Simulation summary

According to SOGGA11, YInCu₂Sn₂S₆ (C2, #5) has a hole effective mass (harmonic mean over directions) of 1.010 m_e and a median optical excitation energy of 3.649 eV. At the DFT-r2SCAN level, a neutral Ca vacancy in Ca2Pt4ZnSn3 (P-4m2) (30-atom cell) shows a density of states N(E) averaged over approximately E_F ± 0.4 eV of 0.489 states/eV per atom. According to DFT-r2SCAN, Cs3RbCd2Pb2 (Pm) has a computed largest E_g near the Fermi energy of 0.466 eV and a computed HOMO-LUMO gap of 0.466 eV. At the GAM level, Ta₅Nb₂MoC₈ (C2/m, #12) shows a density of states N(E) averaged over approximately E_F ± 0.4 eV of 0.340 states/eV per atom. According to SevenNet-0 (machine-learned potential), a F atom occupying an O lattice site (next to 1 Ru) in 6H-Ba₃CaRu₂O₉ (1 in every 18 substituted) (remark: not the ground state) has a substitution energy of -1.67 eV. At the DFT-r2SCAN level, the (0001) surface plane of NiGeO₃ (R3̄, #148) (9.1 Å thin film) shows a surface energy of 1.01 J/m2. At the DFT-HSE06 level, the (112̄0) surface plane of ordered Cd₀.₅Hg₀.₅Te (P3m1, #156) (9.2 Å thin film) shows an ionization energy of 5.68 eV. At the DFT-PBEsol level, ZrNbRuC (P6̄m2, #187) shows a second-order elastic constant C33 of 406.3 GPa, a second-order elastic constant C44 of 54.76 GPa, a ν_VRH of 0.331, a longitudinal acoustic velocity (polycrystalline average) of 6.225 km s⁻¹, a polycrystalline transverse sound velocity of 3.131 km s⁻¹ and a Debye temperature from elastic constants of 431.0 K.